Computed values

crystal; symmetry; functional; result
intermetallic Zr₂WIn; P4/mmm, tetragonal; r²SCAN; "electrons per atom (filled shells, Zr 4d) 3.1; band centre from the Fermi level (filled shells, Zr 4d) -1.82 eV; electrons per atom (filled shells, W 5d) 5.0; band centre from the Fermi level (filled shells, W 5d) -1.55 eV; electrons per atom (filled shells, In 5s) 1.1; band centre from the Fermi level (filled shells, In 5s) -6.08 eV"
Y3IrPd2In3; P-62m; r²SCAN; formation energy -0.8 eV/atom
SbH₂Cl₆; C2/c, monoclinic; HSE; "calculated least direct gap 0.92 eV; calculated band gap with spin-orbit coupling 0.90 eV"
strontium calcium manganese oxide (Sr₃CaMn₂O₈); P4mm, tetragonal; r2SCAN+U; "gap slope with pressure 30.6 meV/GPa; calculated gap slope with log volume -4.34 eV; calculated least direct gap slope with log volume -4.34 eV; log moment slope with log volume 0.41; hydrostatic bulk modulus 142 GPa"